{"compound": "Sn2Tl2S5", "space_group": "No. 15", "system": "wavelength: 355, thickness: 2000, diameter: 80, bias: 5, gap: HSE06, bands: semilocal, electron mobility: 20, hole mobility: 1.5, permittivity: 10, shift: 1.25", "method": "HSE06, with r2SCAN's spin-orbit correction and a shift set by hand", "remark": "with an input set by hand", "calculated band gap in the photodiode [eV]": 3.36}
{"compound": "pyrochlore Ru2Cd2O7", "method": "r2SCAN", "density [g/cm³]": 6.88, "energy above competing phases [meV/atom]": -99, "cohesive energy [eV/atom]": 4.36}
{"compound": "Cd2HfO4", "space_group": "C2/m", "method": "r2SCAN", "lattice thermal conductivity along a at 300 K by the Boltzmann equation in r2SCAN [W/(m K)]": 3.09, "lattice thermal conductivity along b at 300 K by the Boltzmann equation in r2SCAN [W/(m K)]": 7.63, "lattice thermal conductivity along c at 300 K by the Boltzmann equation in r2SCAN [W/(m K)]": 4.58, "free path beyond which half of the heat is carried at 300 K by the Boltzmann equation in r2SCAN [nm]": 11.1, "mean lattice thermal conductivity with one isotope of each element at 300 K by the Boltzmann equation in r2SCAN [W/(m K)]": 5.07, "share of the heat-carrying phonons' scattering that is by four-phonon collisions at 300 K by the Boltzmann equation in r2SCAN [%]": 15.3}
{"compound": "Fe2HoB2", "space_group": "No. 139", "method": "r2SCAN", "bulk modulus [GPa]": 148}
{"compound": "ZnHgCa2S4", "space_group": "No. 82", "method": "r2SCAN", "formation energy [eV/atom]": -1.3}
{"compound": "iron diboride", "space_group": "No. 62", "system": "temperature: 300", "method": "HSE06", "lattice thermal conductivity along c at 300 K by the Boltzmann equation in HSE06 [W/(m K)]": 52.63}
{"compound": "HgPt2Mg3", "space_group": "No. 123", "method": "r2SCAN", "volume [Å³/atom]": 17}
{"compound": "Ir5La7", "space_group": "No. 12", "method": "r2SCAN, intrinsic part, bands filled at 300 K", "spin Hall conductivity in r2SCAN with the spin along its own flow [ħ/e S/cm]": 126, "spin Hall conductivity in r2SCAN [ħ/e S/cm]": 431}
{"compound": "AlZnNi3Y", "space_group": "No. 189", "method": "r2SCAN, for the best-conducting or the mean polarisation", "energy of the lowest plasmon for the best-conducting or the mean polarisation [eV]": 14.61}
{"compound": "TaY2LaO7", "space_group": "No. 63", "method": "r2SCAN+rVV10", "shear modulus [GPa]": 94, "Young's modulus [GPa]": 239}
{"compound": "Sc4Ba3O9", "space_group": "No. 166", "method": "r2SCAN0", "remark": "without LO-TO splitting", "highest zone-center phonon [cm-1]": 753}
{"compound": "BaMn6O12", "space_group": "C2/m", "method": "r2SCAN+U", "bulk modulus [GPa]": 142}
{"compound": "t-lanthanum vanadate", "method": "HSE06, of the electrons alone, at long wavelengths", "birefringence": 0.199, "refractive index": 1.918}
{"compound": "PZT 25/75", "space_group": "No. 107", "method": "HSE06", "volume [Å³/atom]": 14}
{"compound": "AlFeSi", "space_group": "No. 107", "method": "r2SCAN+DMFT at 600 K with a fixed double counting", "daylight transmittance of a metal's 10 nm film by DMFT [%]": 21, "paramagnet's gap in DMFT's optics [eV]": 0.0, "weight of the conductivity under 0.5 eV by DMFT, as a share of the bands' [%]": 73, "absorption coefficient at 5000 nm by DMFT [per μm]": 17.9, "reflectance at 5000 nm by DMFT [%]": 78, "solar absorptance of a flat surface by DMFT [%]": 53.5}
{"compound": "AlTl2F5", "space_group": "No. 123", "method": "HSE06", "calculated band gap [eV]": 4.9}